DFT results

[r2SCAN+rVV10] CsZr4N5 (space group P-6m2): B0 = 163 GPa
[r2SCAN] Y3Ni2CuSi5Se (space group Pmmn): B0 = 101 GPa
[r2SCAN] Y5In4 (space group Pnma): B0 = 59 GPa
[r2SCAN] Dy5Cr(BO3)6 (space group P-3): B0 = 160 GPa
[r2SCAN+rVV10] RbNbTeO6 (space group Imma): B0 = 125 GPa
[r2SCAN] Nb5Se4 (space group I4/m): B0 = 122 GPa
[r2SCAN] cubic MoC (space group Fm-3m): B0 = 349 GPa
[r2SCAN] LaCo2 (space group P6/mmm): B0 = 88 GPa
[r2SCAN+rVV10] LiTaO2 (space group P63/mmc): B0 = 181 GPa
[r2SCAN] ScGaO3 (space group Pnma): B0 = 209 GPa
[r2SCAN] GaAlO3 (space group Pna2_1): B0 = 210 GPa
[r2SCAN] Ni6Cd2TlSn2 (space group R-3m): B0 = 115 GPa